First-principles data

Crystal  Space group  Functional  Atomic volume [Å^3/atom]
PdBe5  P63mc  r²SCAN  8.9
NaZr2N3  P-3m1  r²SCAN  12.9
LaBiTe2  P4/mmm  r2SCAN+rVV10  34.5
CdI2-type TiBr2  P-3m1  rev-vdW-DF2  24.4
Ba3IrN3  P63/m  r2SCAN+rVV10  22.4
RbH2IBr2  Cm  r²SCAN  32.5
LiCaCeIr3  R3m  r²SCAN  17.5
Na2CdCl4  Pbam  r2SCAN+rVV10  23.0